{"compound": "Sr2NiCuSb2", "space_group": "P-6m2, no. 187", "method": "MACE-MPA-0 (machine-learned potential)", "average volume per atom [A^3/atom]": 26}